1. La4Pd3Al (No. 25): r2SCAN meta-GGA reflectivity at 450 nm 44 %, reflectivity at 550 nm 51 %, reflectivity at 633 nm 54 %, reflectivity at 650 nm 55 %
2. Sc6RuPd5 (Cmmm): r2SCAN meta-GGA main component V_zz of the EFG tensor at Ru 0.86 ×10²¹ V/m², EFG asymmetry parameter η at the Ru site 0.21, Ru quadrupolar coupling magnitude 9.58 MHz, highest pure quadrupole resonance frequency of ruthenium 2.85 MHz
3. Cs3Tl2MgBr9 (No. 164): r2SCAN+rVV10 D(E_F) with spin-orbit interaction 0.04 per eV per atom
4. C21H15BrOS (P-1): r2SCAN+rVV10 mean Bader basin volume V_Bader of C 10.7 Å³, mean Bader basin volume V_Bader of H 6.5 Å³, mean Bader basin volume V_Bader of O 13.9 Å³, mean Bader basin volume V_Bader of S 26.2 Å³, mean Bader basin volume V_Bader of Br 37.7 Å³
5. SnNb6S8 (No. 147): r2SCAN meta-GGA calculated energy band gap 0.00 eV
6. Na4CP2O7·2H2O (No. 81): r2SCAN+rVV10 elastic stiffness C16 -2.4 GPa
7. C26H20Eu2N4O18 (P-1): r2SCAN+rVV10 magnetic moment at the Eu site 6.00 μB
8. NaTi2Cl6 (No. 12): HSE06 hybrid DFT size of the largest magnetic moment inside any titanium atomic sphere 1.18 μB
9. Mn6FeCo5 (No. 71): r2SCAN meta-GGA (remark: metallic, and in good metals electrons carry most of the heat) B/G 1.63, longitudinal elastic wave velocity (v_l) 6.26 km/s, shear-wave speed c_s 3.64 km/s, v_m 4.03 km/s, Debye temp. 527 K, theoretical minimum κ_L 1.4 W m⁻¹ K⁻¹
10. Cs2LiCdSb2 (No. 72): r2SCAN+rVV10 main component V_zz of the EFG tensor at Cs -0.99 ×10²¹ V/m², EFG asymmetry parameter η at the Cs site 0.28, Cs quadrupolar coupling magnitude 0.082 MHz, highest pure quadrupole resonance frequency of cesium 0.017 MHz, main component V_zz of the EFG tensor at Li 0.07 ×10²¹ V/m², EFG asymmetry parameter η at the Li site 0.81
11. LaAuSn (No. 194): r2SCAN meta-GGA unscreened Drude plasma energy 1.64 eV, minimum unscreened plasma energy over polarizations 0.94 eV, lowest plasmon energy ħω_pl 11.94 eV, solar absorptance of an opaque sample 48 %, T_vis of a 10 nm film 31 %, width of the hyperbolic region 0.00 eV
12. Au2Sb2Te (No. 36): r2SCAN+rVV10 E_form 0.01 eV/atom
13. Na3Sc3CrO8 (No. 166): r2SCAN+U Sc quadrupolar coupling magnitude 21.0 MHz, highest pure quadrupole resonance frequency of scandium 4.50 MHz, main component V_zz of the EFG tensor at Cr 10.7 ×10²¹ V/m², EFG asymmetry parameter η at the Cr site 0.05, Cr quadrupolar coupling magnitude 38.7 MHz, highest pure quadrupole resonance frequency of chromium 19.3 MHz
14. AgMn(IO3)4 (No. 2): r2SCAN+rVV10 energy separation to the next valence band of the same spin 0.01 eV
15. Zr2TaAl (P4/mmm): r2SCAN meta-GGA maximum ρλ over the transport axes 24.3 ×10⁻¹⁶ Ω m²
16. NaLiThF6 (P42nm): r2SCAN meta-GGA NN Li–F separation 2.03 Å, NN Na–F separation 2.23 Å, NN Th–F separation 2.24 Å
17. Sc5Pt4Ge6 (No. 71): r2SCAN meta-GGA number of 4p electrons per germanium atom in filled states 3.1, centre of gravity of the occupied Ge 4p states with respect to the Fermi energy -3.87 eV
18. NbMn4Ru (No. 216): r2SCAN meta-GGA main component V_zz of the EFG tensor at Nb -3.98 ×10²¹ V/m², EFG asymmetry parameter η at the Nb site 0.00, Nb quadrupolar coupling magnitude 30.8 MHz, highest pure quadrupole resonance frequency of niobium 5.13 MHz, main component V_zz of the EFG tensor at Mn -3.29 ×10²¹ V/m², EFG asymmetry parameter η at the Mn site 0.35
19. MgSb4Se7 (No. 164): HSE06 hybrid DFT calculated energy band gap 0.51 eV
20. Ta5Ga3 (No. 140): r2SCAN meta-GGA imaginary part of the interband dielectric function at 0.5 eV 56, imaginary part of the interband dielectric function at 0.75 eV 29, imaginary part of the interband dielectric function at 1 eV 23, imaginary part of the interband dielectric function at 1.25 eV 24, imaginary part of the interband dielectric function at 1.5 eV 26, imaginary part of the interband dielectric function at 2 eV 18
21. La3SiSb (No. 65): r2SCAN+rVV10 elastic stiffness C44 23.8 GPa, elastic stiffness C55 31.1 GPa, elastic stiffness C66 33.0 GPa
22. Ag3IrBr7 (No. 8): r2SCAN+rVV10 net spin magnetisation including spin-orbit coupling 0.82 μB per formula unit
23. PdZnAl (No. 107): r2SCAN meta-GGA E_form -0.56 eV/atom
24. Ca4AuBi (No. 11): r2SCAN meta-GGA E_form -0.70 eV/atom
25. TaCo3B2 (No. 74): r2SCAN meta-GGA net magnetization 0.00 μ_B/atom
26. TlMnCrO6 (C2): HSE06 hybrid DFT calculated minimum vertical gap between the valence and conduction bands 1.32 eV, calculated fundamental gap including spin–orbit effects 1.26 eV
27. CaS2 (I4/mcm): r2SCAN meta-GGA mean Bader basin volume V_Bader of Ca 13.2 Å³, mean Bader basin volume V_Bader of S 24.9 Å³
28. Mg4Au5Bi (No. 123): r2SCAN meta-GGA volume-normalized absorption cross section of a small nanosphere in water (400–700 nm) 12 μm²/μm³, volume-normalized absorption cross section of a small nanosphere in water (700–1350 nm) 2.1 μm²/μm³
29. ZrNb2Al (No. 123): r2SCAN meta-GGA Nb quadrupolar coupling magnitude 35.7 MHz, highest pure quadrupole resonance frequency of niobium 5.91 MHz, main component V_zz of the EFG tensor at Al -0.37 ×10²¹ V/m², EFG asymmetry parameter η at the Al site 0.00, Al quadrupolar coupling magnitude 1.33 MHz, highest pure quadrupole resonance frequency of aluminum 0.398 MHz
30. HfTi2Ir3 (No. 123): r2SCAN meta-GGA elastic stiffness C11 358 GPa, elastic stiffness C12 163 GPa, elastic stiffness C13 182 GPa, elastic stiffness C33 369 GPa, elastic stiffness C44 83.8 GPa, elastic stiffness C66 77.6 GPa
31. Y4CuAu3 (No. 25): r2SCAN meta-GGA (remark: metallic, and in good metals electrons carry most of the heat) B/G 5.97, longitudinal elastic wave velocity (v_l) 3.39 km/s, shear-wave speed c_s 1.25 km/s, v_m 1.42 km/s, Debye temp. 148 K, theoretical minimum κ_L 0.40 W m⁻¹ K⁻¹
32. C16H11N3O2 (No. 2): r2SCAN+rVV10 E_form -0.03 eV/atom